First-principles data

TiTa3Nb2Ge3 [R3]
functional: HSE06
remark: doubtful: the cell and its end members may not have kept one structure
TiNb<sub>5</sub>Ge<sub>3</sub>–TiTa<sub>5</sub>Ge<sub>3</sub> mixing energy (R3 endmembers as reference): 5.035 meV atom⁻¹